DFT results

Within DFT-HSE06, a Ga dangling bond with three N back-bonds plus an added F atom near the interface between Si3N4 and the polar faces of Al0.25Ga0.75N (in Al0.25Ga0.75N, 0.6 Å from the metal-polar Al0.25Ga0.75N(0001)/Si3N4 interface (no. 1)) (remark: one site in one model; the site was built around H, so may be tight; a lower structure may be missing; the passivant also bonds to other atoms; not checked against measurements) is found to have a dissociation energy to interstitial F 6.0 Å inside the Al0.25Ga0.75N, Fermi level at the middle of the Al0.25Ga0.75N band gap of 3.98 eV.